- CoSnO3 in R-3: PBEsol+DMFT computed band gap Eg 2.46 eV
- KCdCO3Cl in P-6m2: GGA-PBEsol average volume per atom 16.1 A^3/atom